First-principles data

At the PBEsol on rescaled r2SCAN geometries (VASP) level, Ge-site B at the (111) ESF in germanium (Ge) (space group Fd-3m, #227) (net charge -1, measured from its energy on the bulk site) (remark: not checked against measurements) shows a site energy at 1.2 Å from the fault center (cubic stacking) of 0.021 eV, an E_seg (hexagonal stacking, 2.0 Å from the fault midplane) of 0.066 eV and a site energy at 5.3 Å from the fault center (cubic stacking) of 0.017 eV. At the PBEsol on rescaled r2SCAN geometries (VASP) level, one P atom replacing C at a (6,2) stacking fault (double Shockley type) on the (0001) plane of silicon carbide (SiC) (space group P63mc, #186) (4H polytype, Zhdanov notation read towards the Si face, charge state +1, referenced to its bulk cubic site on the lower-energy side of the polar fault) (remark: not checked against measurements; uncertain by about 0.01 eV from the potential step across the fault) shows a site energy at 0.9 Å from the fault center toward the cation face (cubic stacking) of 0.176 eV, a site energy E_site in cubic (ABC) stacking at a distance of 1.6 Å from the central plane of the fault in the anion-face direction of 0.110 eV and a site energy E_site in cubic (ABC) stacking at a distance of 4.1 Å from the central plane of the fault in the anion-face direction of 0.016 eV. At the HSE06 on r2SCAN geometries (VASP) level, Bi substituting for Si at the I3-type (T2) stacking fault on the (0001) plane of silicon (Si) (space group P63/mmc, #194) (net charge +1, measured from its energy on the bulk site) (remark: not checked against measurements) shows an E_seg (hexagonal stacking, 1.2 Å from the fault midplane) of -0.013 eV and a site energy at 2.0 Å from the fault center (cubic stacking) of 0.053 eV.